awaruite (FeNi<sub>3</sub>), (1 1 1) face, film thickness 4.0 Å
functional: PBEsol
density of states within about 0.2 eV of the Fermi energy: 1.126 states/eV per atom
maximum site-projected spin moment: 2.844 μ_B